First-principles data

r²SCAN predicts that a Mg-for-Ti substitution (MgTi) in Ti₂CN in No. 141 (an ordered alloy) (remark: not checked against measurements) has a defect formation energy of dissolved Mg, chemical potentials fixed by bulk Mg and bulk Ti of 2.54 eV.
HSE predicts that a vacant oxygen site near the boundary between the Al₂O₃ overlayer and gallium-terminated GaAs(001) (5.9 Å into the amorphous Al2O3 from interface 2, the lower cation-terminated (001) face of GaAs against Al2O3, at a site bonded to 3 Al) (remark: one site in one model; includes a wider rearrangement of the stack; a lower structure may be missing; this method missed its lab check) has an effective U for charge state +1 of -1.40 eV.
HISS gives H at an interstitial site complexed with a Ti-for-Hf substitution (Hᵢ–Ti_Hf) in monoclinic hafnium dioxide (net spin 0 μB at charge -1 and 1 μB at charge -2, in a metastable form at charge -2) (remark: one charge is never the lowest (negative U); the pair isn't bound at some charges) a mass-weighted structural difference ΔQ = (Σ mi ΔR_i²)^½ between charge states -1 and -2 of 4.44 amu^½ Å and a largest shift in atomic position between the relaxed -1 and -2 charge states of 1.18 Å.
r2SCAN ΔSCF on r2SCAN+rVV10 geometries predicts that a Cl atom (bonded to W, and to Al of the surface; Cl-W 2.43 Å, Cl-surface Al 2.34 Å; one of 2 alike) of intact adsorbed WOCl4 on clean NiAl(110) (coverage 1.08 per nm²) (remark: not checked against measurements; partly dissociated, with a bond stretched by over 18%) has a BE(Cl 2p3/2) + Φ(adsorbate-free surface) − BE(Cl 2p3/2, Cl bonded to W in WOCl₄ gas) of -2.26 eV, a Cl 2p3/2 BE shift, initial-state part (adsorbate-free surface WF added, reference: Cl bonded to W in gas-phase WOCl₄) of -0.02 eV and a Cl 2p3/2 BE shift due to final-state effects, referenced to Cl bound to W in WOCl₄ vapor (WF of the adsorbate-free surface added to the BE) of -2.24 eV.
r²SCAN predicts that an O interstitial complexed with a Ta-for-Hf substitution (Oᵢ–Ta_Hf) in ordered Hf₀.₅Zr₀.₅O₂ in No. 7 (polar orthorhombic phase, Hf and Zr in alternate (001) planes, charge -1) (remark: such values missed their lab check) has an initial-state O 1s core-level shift (CLS) in binding energy vs. pristine bulk, mean over 2 atoms 3.0 Å from the defect centre of -0.02 eV, an initial-state O 1s core-level binding energy shift relative to the pristine crystal for an atom 3.3 Å from the defect center of -0.47 eV, an oxygen 1s initial-state core-level shift (CLS) in binding energy with respect to the pristine crystal, for the one atom with the lower value among 2 inequivalent types 3.4 Å from the center of the defect of -0.08 eV, an oxygen 1s initial-state chemical shift in binding energy, referenced to the perfect lattice and averaged over the 2 atoms in the higher-valued of 2 distinct sets lying 3.4 Å from the centre of the defect of 0.04 eV, an initial-state O 1s core-level binding energy shift relative to the pristine crystal for an atom 4.7 Å from the defect center of -0.37 eV and an initial-state O 1s core-level binding energy shift relative to the pristine crystal for an atom 4.9 Å from the defect center of -0.24 eV.
r2SCAN+rVV10 gives H/Nb(110) with 26.1 H atoms nm⁻² adsorbed on the originally clean surface (0.92 nm² cell) (remark: from a provisional projection) a H-Nb ICOHP (avg.), added H attached to 3 Nb of -1.70 eV and an avg. H-Nb bond order from ICOBI, added H on 3 Nb of 0.25.
ωB97X-D3(BJ) gives the gas-phase reaction In(CH₃)Cl₂ + HCl → InCl₃ + CH₄ an activation entropy at 298 K and 1 bar relative to the separated reactants on the singlet surface of -147.3 J/(mol K) and a ΔZPE‡ (singlet, relative to separated reactants) of -1.2 kJ/mol.
r²SCAN predicts that (101̄0) cleavage through a layer of substitutional Te on N sites in aluminium nitride in No. 186 (wurtzite structure, 1.62 Te per nm² or 1 per 4 primitive cells of the plane, neutral cell, cut between atomic planes 1.79 Å apart, with Al and N outermost on both sides) (remark: not checked against measurements) has a change in work of separation per Te solute atom vs. the undoped crystal, without surface relaxation of -4.99 eV, a theoretical cohesive strength for rigid-block separation of 38.0 GPa and a relative change in peak traction with respect to the pure crystal of -14.7 %.
r2SCAN+rVV10 gives a Br atom (bonded to H, and to 2 W of the surface) of intact adsorbed HBr on clean W(110) surface (coverage 0.88 per nm²) (remark: at best metastable, as a reacted form is lower) a Br–H bond length of 1.48 Å, a minimum Br–W bond distance to the substrate of 2.74 Å, a longest Br–W(surf) bond length of 2.78 Å and a height along the surface normal, measured from the adsorbate-free slab's topmost heavy atom of 2.4 Å.
rev-vdW-DF2 predicts that the reaction cyclo[CH2CH2CH2CHCHCH]* → chd* + H* on Mo/Si-terminated tetragonal MoSi2(110) (chd: 1,3-cyclohexadiene) (remark: this method missed its lab check) has a transition-state energy relative to the adsorbed reactant of 0.42 eV.
transition-state theory on r2SCAN+rVV10 gives the reaction Ti-O + CH3OH → Ti-OCH3 + H-O of one molecule with one Ti-O bond in glassy TiO₂ (at one 1.96 Å bond picked as typical, with the attacked Ti bonded to 6 O, and the leaving O to 3 Ti at angles of 99° and 102° to the bond) (remark: not checked against measurements; a learned potential made the glass; other bonds change too; includes the molecule's move from another atom, where it may react more easily; rough, as the saddle's unstable mode wasn't resolved; the attacked bond doesn't fully break; no tunnelling or back reaction) a decadic logarithm of the kinetic prefactor in s⁻¹ with the zero-point vibrational term at 25 °C of 12.8, a decadic logarithm of the kinetic prefactor in s⁻¹ with the zero-point vibrational term at 400 °C of 12.4 and a decadic logarithm of the kinetic prefactor in s⁻¹ with the zero-point vibrational term at 900 °C of 12.3.
binary-encounter-Bethe (BEB) theory on G0W0 levels//ωB97X-D3(BJ) gives gaseous GaH2(SiMe3) (name: dihydrido(trimethylsilyl)gallium) (remark: not checked against measurements) a total electron ionization cross section at 70 eV of 17.6 Å², a total electron ionization cross section at 100 eV of 16.8 Å², a total electron ionization cross section at 200 eV of 13.1 Å², a total electron ionization cross section at 500 eV of 7.70 Å² and a total electron ionization cross section at 1000 eV of 4.72 Å².